RPBE//rev-vdW-DF2 run on decomposition of SiHCl3* to SiHCl2* + Cl* over silicon-terminated NbSi2(10-12) with preadsorbed iodine (5.2 atoms/nm²), slab cell with a surface area of 1.53 nm² finished: reverse activation barrier from the separately adsorbed products = 2.33 eV, transition-state energy referenced to the vapour-phase reactant = 2.52 eV
r²SCAN+rVV10//rev-vdW-DF2 run on dissociation of adsorbed CH3CH2I to adsorbed CH2CH2I and H on Ru(0001) with 2.5 preadsorbed acetylacetonate ligands per nm², 1.59 nm² cell, acac: acetylacetonate (remark: the same calculation in rev-vdW-DF2 missed its lab check on clean surfaces' barriers; an adsorbed state may be short-lived; the barrier may be too high, as the path starts above the reactants' lowest state) finished: reverse activation barrier from the separately adsorbed products = 1.15 eV
rev-vdW-DF2 run on dissociation of adsorbed SiH4 to adsorbed SiH3 and H on Ir(211) with 1.6 preadsorbed acetylacetonate ligands per nm², 1.82 nm² cell, acac: acetylacetonate (remark: this method missed its lab check on clean surfaces' barriers; a bond is so stretched that an adsorbate may be little more than its pieces; the layer rearranges into a higher form than its reference, and a lower one may exist; an adsorbed state may be short-lived; the layer has a lower arrangement that the search missed; counts from the reactant's rearranged layer; the search may have missed a lower arrangement of the layer; the saddle is mainly another motion than the bond's breaking; further bonds break past the saddle) finished: reverse activation barrier from the separately adsorbed products = 3.06 eV
RPBE//rev-vdW-DF2 run on elementary step N(CH3)2* → CH3NCH2* + H* on CoSi(100) (Co/Si termination, Si precoverage 12.8 nm⁻²), slab cell with a surface area of 1.17 nm² (remark: the surface itself rearranges; the barrier may be too high, as the path starts above the reactants' lowest state) finished: reverse activation barrier from the separately adsorbed products = 1.32 eV
rev-vdW-DF2 run on reaction SiH4* + F* → SiH3* + HF* on Si-terminated PtSi(011) (axes b < a < c) precovered with 5.1 F per nm², slab cell with a surface area of 1.58 nm² (remark: this method missed its lab check on clean surfaces' barriers; the barrier may be too high, as the path starts above the reactants' lowest state) finished: reverse activation barrier from the separately adsorbed products = 1.48 eV, transition-state energy relative to that on the clean surface, both referenced to the gas phase = 1.02 eV
r²SCAN+rVV10//rev-vdW-DF2 run on decomposition of SiHI2* to SiI2* + H* over silicon-terminated Mo3Si(110) with preadsorbed chlorine (4.4 atoms/nm²), slab cell with a surface area of 1.35 nm² (remark: the same calculation in rev-vdW-DF2 missed its lab check on clean surfaces' barriers) finished: reverse activation barrier from the separately adsorbed products = 0.19 eV